Calculated properties

* Mo3S4Se2, S_Se× (site 2 of 2) in a sheet, 27-atom cell, from the pure elements: MACE-MPA-0 (machine-learned potential) defect formation energy -0.29 eV
* TaSiC2 [No. 186], V_C× (next to 1 Si and 3 Ta), 32-atom cell, from the pure elements: PET-MAD-S 1.6 (machine-learned potential) defect formation energy 1.44 eV
* ordered Sn0.3Si0.7 [No. 8], V_Si× (site 1 of 7), 30-atom cell, Sn-rich: PET-OMat-S (machine-learned potential) defect formation energy 1.77 eV
* ordered Ge0.6Si0.4 [No. 166], V_Ge× (next to 4 Si), 30-atom cell, Ge-rich: DFT (PBE) (remark: doubtful: it includes the strain energy of another functional's geometry) defect formation energy 3.18 eV